Calculated properties

Crystal	System	Theory	Remark	Result
Langmuir–Hinshelwood step cyclo[CCCHCH(O)CHCH](a) + O(a) → cyclo[CCCCHCH(O)CH](a) + OH(a) over Mo(110)	-	RPBE//rev-vdW-DF2	not checked against measurements	reaction energy E_rxn, non-interacting separate adsorbates 1.50 eV
bare W(110) slab	reaction [C4H10O3P]H* + Hf(OtBu)4 → [C4H10O3P]Hf(OtBu)3* + tBuOH (Hf(OtBu)4 = tetrakis(tert-butoxo)hafnium) at a full inhibitor layer of butylphosphonic acid (bound by BuPO3H2 → PC4H10O3* + ½ H2; 5.4 per nm²), less one molecule per cell,, cell footprint 1.48 nm²	rev-vdW-DF2//r²SCAN+rVV10	not checked against measurements; a product has no bond to the surface, and might desorb; the reference layer relaxed to a lower form	reaction energy with the products still adsorbed, referenced to the separated reactants -0.41 eV; net reaction energy with reactants and products at infinite separation 0.22 eV
AlI2* → AlI* + I* on Al/Co-terminated CoAl(110)	-	r²SCAN+rVV10//rev-vdW-DF2	this method puts whole depositions too far uphill; a bond is so stretched that an adsorbate may be little more than its pieces; the slab's lower magnetic state isn't used	reaction energy E_rxn, non-interacting separate adsorbates -0.18 eV
hydroxylated α-cristobalite SiO2(101) with 4.9 single silanols per nm²	reaction O-Hf(NEtMe)3* + O3 → O-Hf(NEtMe)2(NMeCHMe-OOOH)* (oxidant's insertion; following O-H* + Hf(NEtMe)4 → O-Hf(NEtMe)3* + HNEtMe; the grafted Hf is bonded to one O and one OH of the surface), cell cross-section 1.63 nm² parallel to the surface	r²SCAN+rVV10	not checked against measurements	reaction energy from separated reactants to product -2.38 eV
HF* → F* + H* on Rh(211)	-	r²SCAN+rVV10//rev-vdW-DF2	not checked against measurements; the slab's lower magnetic state isn't used	reaction energy E_rxn, non-interacting separate adsorbates -0.80 eV
the reaction Ru(tmm)(CO)2* → Ru(CO)2* + tmm* on Ru(10-15)	tmm: trimethylenemethane	rev-vdW-DF2	this method puts whole depositions too far uphill	reaction energy E_rxn, non-interacting separate adsorbates -0.14 eV
the reaction C2H6* → C2H5* + H* on Si-terminated NiSi2(111)	-	optB88-vdW//rev-vdW-DF2	not checked against measurements	reaction energy E_rxn, non-interacting separate adsorbates -0.43 eV
the reaction BN* → B* + N* on Al/Sc-terminated Al3Sc(111)	-	optB88-vdW//rev-vdW-DF2	not checked against measurements; the surface itself rearranges; an adsorbed atom has sunk below the surface	reaction energy E_rxn, non-interacting separate adsorbates 0.43 eV